Simulation summary

Compound & Symmetry & Theory & Remark & Compression modulus [GPa] & measured \\
\hline
LaMg$_2$Sr & Fm$\bar{3}$m, #225 & PBEsol & - & 29 & - \\
Pb$_7$Se$_6$Te & C2/m, #12 & PET-OMat-S (machine-learned potential) & - & 43 & - \\
L12 TaRh3 & Pm-3m & r2SCAN & - & 287 & - \\
Al$_2$Sr & P6/mmm, #191 & PET-OMAD-S (machine-learned potential) & doubtful: it relaxed to a cell whose proportions differ from the given one's by over 8% & 33 & - \\
GaIn$_2$N$_3$ & P$\bar{4}$m2, #115 & GFN1-xTB (tight binding) & - & 84 & - \\
CdClS$_2$Sb & C2/m, #12 & HSE12 & - & 27 & - \\
trigonal Se & - & LDA & doubtful: it relaxed to a cell whose proportions differ from the given one's by over 8% & 41 & bulk modulus = 9.1 GPa (hexagonal, 298 K) \\
AlCu$_6$Sn & P$\bar{6}$m2, #187 & SevenNet-l3i5 (machine-learned potential) & - & 121 & - \\
BaGdS$_2$ & R$\bar{3}$m, #166 & PET-OMat-S (machine-learned potential) & - & 57 & - \\
Ti2Ag3 & Cmcm & EAM (force field) & - & 112 & - \\
NiAs-type PtSn & P6$_3$/mmc, #194 & AM05 & - & 144 & - \\
Ta3Ni & Pm-3n & r2SCAN & - & 214 & - \\